| Formula | Space group | Case | Method | Result |
|---|---|---|---|---|
| hcp zinc | P6_3/mmc | - | PBEsol+D3(BJ) | ρ0λ along c 6.474 10⁻¹⁶ Ω m² |
| TiTaGe2 | P4/mmm | - | r2SCAN | ρ0λ along c 9.613 10⁻¹⁶ Ω m² |
| hexagonal LiGaSb | P6_3/mmc | - | PBEsol | ρ0λ along c 10.83 10⁻¹⁶ Ω m² |
| ε-hafnium dihydride | - | +1.6% biaxial strain in the (001) plane | LDA | ρ0λ along c 18.18 10⁻¹⁶ Ω m²; strain energy 2.573 meV atom⁻¹; mean in-plane stress σ∥ (positive = tensile) 3.295 GPa |
| WSiAs | P4/nmm | - | r2SCAN | ρ0λ along c 16.79 10⁻¹⁶ Ω m² |
| D022 tantalum trialuminide | - | - | r2SCAN | ρ0λ along c 46.28 10⁻¹⁶ Ω m² |
| delta-Al3Ni2 | P-3m1 | at 2 GPa | r2SCAN | ρ0λ along c 21.01 10⁻¹⁶ Ω m² |
| tetragonal ZrS (zirconium monosulfide) | P4/nmm | - | r2SCAN | ρ0λ along c 25.98 10⁻¹⁶ Ω m² |